First-principles data

Within r2SCAN, the Al0.25Ga0.75As/GaAs(001) interface is found to have a VBO (Al0.25Ga0.75As relative to GaAs) of -0.13 eV and a CBO (Al0.25Ga0.75As relative to GaAs) of 0.21 eV.